First-principles data

We ran r2SCAN+rVV10 on intermetallic Co8Al7W (space group Cmmm, #65) (middle pair) (remark: doubtful: it includes the strain energy of another functional's geometry) and found that its pair interaction energy E_int (negative values indicate attraction) is -0.431 eV.
When B24AuSi7 (space group Cm, #8) (near configuration) is calculated with r2SCAN, the pair interaction energy E_int (negative values indicate attraction) is -0.210 eV.
We ran r2SCAN+SOC on Zr4IrPt7Ag4 (space group C2) (far pair) (remark: doubtful: it includes the strain energy of another functional's geometry) and found that its pair interaction energy E_int (negative values indicate attraction) is 0.038 eV.
When Zr3Ti5PN7 (space group C2, #5) (far configuration) is calculated with r2SCAN+rVV10 (remark: doubtful: the reference from which the result counts may be unsound), the pair interaction energy E_int (negative values indicate attraction) is -0.418 eV.
When the nickel platinum silicide Ni8PtSi3 (space group P-1, #2) (middle pair) is calculated with r2SCAN (remark: doubtful: the cells may differ in a second way, such as a distortion that only some of them made, so their differences needn't come from the stated change), the pair interaction energy E_int (negative values indicate attraction) is -0.387 eV.
We ran SCAN+rVV10 on Ga4Al4ON7 (space group Cm, #8) (far configuration) (remark: doubtful: it includes the strain energy of another functional's geometry) and found that its pair interaction energy E_int (negative values indicate attraction) is 0.239 eV.
When intermetallic AgAu5Zn3Ga6 (space group P31m, #157) (middle pair) is calculated with PBEsol (remark: doubtful: the cell, or its vacuum, may be too small for this result), the pair interaction energy E_int (negative values indicate attraction) is -0.012 eV.
We ran r2SCAN+SOC on PdW15 (space group R-3m) (close pair) (remark: doubtful: it includes the strain energy of another functional's geometry) and found that its pair interaction energy E_int (negative values indicate attraction) is -0.555 eV.